First-principles data

According to PBEsol+D3(BJ), zinc germanium nitride (ZnGeN₂) (P-6m2) has a density of states within about 0.2 eV of the Fermi level of 0.372 states/eV per atom.
At the DFT (PBE) level, NiAs-type manganese(II) telluride (-3% (0001) biaxial strain, out-of-plane dimension fixed) (remark: doubtful) shows a density of states within about 0.2 eV of the Fermi level of 0.255 states/eV per atom and an energy relative to the unstrained cell of 15.54 meV/atom.
At the DFT-LDA level, HfTiCN (R3m) (keeping the HfZrCN lattice) shows a density of states within about 0.2 eV of the Fermi level of 0.354 states/eV per atom and a mean Fermi velocity of 5.740 10⁵ m/s.
According to r2SCAN meta-GGA, cubic calcium ruthenium trioxide has a density of states within about 0.2 eV of the Fermi level of 0.220 states/eV per atom and a spin polarisation near the Fermi level of -71.47 %.
According to PW91, CuZnS₂ (C2/m) has a density of states within about 0.2 eV of the Fermi level of 0.359 states/eV per atom and a mean Fermi velocity of 5.426 10⁵ m/s.
According to GFN1-xTB (tight binding), MoNbS4 (P-6m2) (+1.2% biaxial strain in the (0001) plane) has a density of states within about 0.2 eV of the Fermi level of 0.764 states/eV per atom, an energy relative to the unstrained cell of 2.703 meV/atom and a mean in-plane stress, positive in tension of 1.906 GPa.
According to rev-vdW-DF2, vanadium monocarbide (VC) (P6₃/mmc) has a density of states within about 0.2 eV of the Fermi level of 0.681 states/eV per atom and a mean Fermi velocity of 3.679 10⁵ m/s.
According to LAK, TiNbO₄ (Cmmm) has a density of states within about 0.2 eV of the Fermi level of 0.556 states/eV per atom.
According to r2SCAN meta-GGA, L10 CoNi (P4/mmm) has a density of states within about 0.2 eV of the Fermi level of 0.691 states/eV per atom, a mean Fermi velocity of 4.575 10⁵ m/s, a spin polarisation near the Fermi level of -63.54 %, a shear modulus (Hill average) of 91.91 GPa, a Young's modulus (Hill average) of 242.4 GPa and an elastic constant C11 of 452.8 GPa. In the lab, CoNi (fcc, Fm-3m) shows a shear modulus of 69.6 GPa and a Young's modulus of 183.4 GPa (tensile test).
At the WC level, Pd₃Ir₂NiSi₃ (Pm) shows a density of states within about 0.2 eV of the Fermi level of 0.507 states/eV per atom.
At the DFT-LDA level, Au₄CuAl₅ (P-6m2) shows a density of states within about 0.2 eV of the Fermi level of 0.388 states/eV per atom.
At the DFT (PBE) level, Ag2PdPbO4 (I-4m2) (at 4.5 GPa) shows a density of states within about 0.2 eV of the Fermi level of 0.457 states/eV per atom.